Bi2OS2 (#129), P at the S position (PS) (1-fold site), 5% P substitution / rVV10 / total magnetization of the cell: 1 μB / maximum local spin moment: 0.461 μB
AlBN2 (#44), In at the B position (InB) (site 3 of 3), 12.5% In substitution / HSE06+D3(BJ) / calculated widest band gap in the vicinity of the Fermi level: 3.556 eV / calculated HOMO-LUMO gap: 3.556 eV